DFT results

GaNiSe2 (P-4m2, #115) by mBEEF → E_f -0.34 eV per atom
NiRuAuSi3 (Pm, #6) by TM (remark: doubtful: it includes the strain energy of another functional's geometry) → E_f -0.37 eV per atom